crystal, space group, functional, remark, mixing enthalpy with respect to P4/nmm SnO and P4/nmm GeO [meV atom⁻¹]
ordered Sn0.25Ge0.75O, I4mm, rVV10, doubtful: the cell and its end members may not have kept one structure, 4.916